optB88-vdW on rev-vdW-DF2 geometries run on bare Ag(111) substrate, ordered monolayer of the amine C10H6F17N (R-NH2 → RNH2*, R = 1H,1H,2H,2H-perfluorodecyl), Γ = 2.78 molecules nm⁻², 1/cell (remark: not checked against measurements; noisy by about 0.05 eV) finished: work function Φ of the uncoated substrate = 4.79 eV
r2SCAN+rVV10 on rev-vdW-DF2 geometries run on bare Ti(0001), ordered monolayer of the amine C10H6F17N (R-NH2 → RNH2*, R = 1H,1H,2H,2H-perfluorodecyl), 2.69 molecules per nm², 1 per cell (remark: not checked against measurements; r2SCAN+rVV10's magnetism here may be an artefact) finished: work function Φ of the uncoated substrate = 4.62 eV
BEEF-vdW on rev-vdW-DF2 geometries run on uncoated θ-TaN(0001) whose outermost layer is Ta, ordered monolayer of the phosphonic acid C8H19O3P (R-PO(OH)2 → RPO3H* + ½ H2, R = octyl), Γ = 3.84 molecules nm⁻², 2/cell (remark: not checked against measurements) finished: work function Φ of the uncoated substrate = 5.25 eV
optB88-vdW on rev-vdW-DF2 geometries run on bare Rh(111) substrate, ordered monolayer of the phosphonic acid C11H25O4P (R-PO(OH)2 → RPO3H* + ½ H2, R = 11-hydroxyundecyl), Γ = 4.6 molecules nm⁻², 2/cell (remark: not checked against measurements; noisy by about 0.05 eV) finished: work function Φ of the uncoated substrate = 5.47 eV
optB88-vdW on rev-vdW-DF2 geometries run on bare Al(111) substrate, ordered monolayer of the sulfonic acid C8H18O3S (R-SO3H → RSO3* + ½ H2, R = octyl), Γ = 3.63 molecules nm⁻², 1/cell (remark: not checked against measurements; noisy by about 0.05 eV) finished: work function Φ of the uncoated substrate = 4.23 eV
optB88-vdW on rev-vdW-DF2 geometries run on bare Ir(111) substrate, ordered monolayer of the thiol C12H10S (R-SH → RS* + ½ H2, R = biphenyl-4-yl), Γ = 3.93 molecules nm⁻², 2/cell (remark: not checked against measurements; noisy by about 0.05 eV) finished: work function Φ of the uncoated substrate = 5.78 eV
optB88-vdW on rev-vdW-DF2 geometries run on bare TiC(100), ordered monolayer of the thiol C10H5F17S (R-SH → RS* + ½ H2, R = 1H,1H,2H,2H-perfluorodecyl), 2.68 molecules per nm², 1 per cell (remark: not checked against measurements; noisy by about 0.05 eV) finished: work function Φ of the uncoated substrate = 4.69 eV
optB88-vdW on rev-vdW-DF2 geometries run on bare Mo(110) substrate, ordered monolayer of C6H6O (R-OH → RO* + ½ H2, R = phenyl), Γ = 3.58 molecules nm⁻², 1/cell (remark: not checked against measurements; noisy by about 0.05 eV) finished: work function Φ of the uncoated substrate = 4.84 eV
optB88-vdW on rev-vdW-DF2 geometries run on bare W(110) substrate, ordered monolayer of the carboxylic acid C7H5F9O2 (R-COOH → RCOO* + ½ H2, R = 1H,1H,2H,2H-perfluorohexyl), Γ = 2.83 molecules nm⁻², 1/cell (remark: not checked against measurements; noisy by about 0.05 eV) finished: work function Φ of the uncoated substrate = 5.08 eV
BEEF-vdW on rev-vdW-DF2 geometries run on bare RuO₂(110) surface, ordered monolayer of the phosphonic acid C8H19O3P (R-PO(OH)2 → RPO3H* + H*, R = octyl, H* on a surface anion), Γ = 2.55 molecules nm⁻², 1/cell (remark: not checked against measurements; r2SCAN+rVV10's magnetism here may be an artefact) finished: work function Φ of the uncoated substrate = 5.78 eV
optB88-vdW on rev-vdW-DF2 geometries run on bare Au(111) substrate, ordered monolayer of the alcohol C8H18O (R-OH → RO* + ½ H2, R = octyl), Γ = 4.58 molecules nm⁻², 1/cell (remark: not checked against measurements; noisy by about 0.05 eV; without the herringbone reconstruction) finished: work function Φ of the uncoated substrate = 5.46 eV
BEEF-vdW on rev-vdW-DF2 geometries run on bare Pt(111) substrate, ordered monolayer of the phosphonic acid C11H25O3P (R-PO(OH)2 → RPO3H* + ½ H2, R = undecyl), Γ = 5 molecules nm⁻², 1/cell (remark: not checked against measurements) finished: work function Φ of the uncoated substrate = 5.92 eV
BEEF-vdW on rev-vdW-DF2 geometries run on bare RuAl(110) surface, ordered monolayer of C6H6O (R-OH → RO* + ½ H2, R = phenyl), Γ = 3.19 molecules nm⁻², 2/cell (remark: not checked against measurements; r2SCAN+rVV10's magnetism here may be an artefact) finished: work function Φ of the uncoated substrate = 4.91 eV
BEEF-vdW on rev-vdW-DF2 geometries run on bare Pd(111), ordered monolayer of the amine C6H7N (R-NH2 → RNH2*, R = phenyl), 4.36 molecules per nm², 2 per cell (remark: not checked against measurements; r2SCAN+rVV10's magnetism here may be an artefact) finished: work function Φ of the uncoated substrate = 5.47 eV
optB88-vdW on rev-vdW-DF2 geometries run on bare Cu(110) substrate, ordered monolayer of the amine C6H7N (R-NH2 → RNH2*, R = phenyl), Γ = 3.72 molecules nm⁻², 1/cell (remark: not checked against measurements; noisy by about 0.05 eV) finished: work function Φ of the uncoated substrate = 4.75 eV
optB88-vdW on rev-vdW-DF2 geometries run on bare Ta(110) substrate, ordered monolayer of the alcohol C10H5F17O (R-OH → RO* + ½ H2, R = 1H,1H,2H,2H-perfluorodecyl), Γ = 2.61 molecules nm⁻², 1/cell (remark: not checked against measurements; noisy by about 0.05 eV) finished: work function Φ of the uncoated substrate = 4.99 eV